We ran r²SCAN+rVV10 on a stack of two WSSe monolayers with opposing dipoles (S-W-Se/Se-W-S) in the AbA BcB arrangement (sites lettered from the bottom, anions in capitals, doped by two symmetric gates, carriers at 300 K, atoms held fixed, steps are vacuum above minus below, each extrapolated to the plane midway between the outermost atoms) (remark: this method missed its lab check) and found that its out-of-plane potential step at electron sheet concentration n<sub>s</sub> = 3×10¹³ cm⁻² is -9.2 mV.
When a Li interstitial defect in InAs is calculated with r²SCAN+rVV10 with HSE06 band edges + a hydrogenic model with r²SCAN's band mass (remark: a lower state may be missing; spin-orbit coupling matters here, and is left out; this method missed its lab check), the charge-state transition level (1+/0) referenced to the VBM is 0.42 eV and the charge-state transition level (1+/0) under the CBM is 0.00 eV.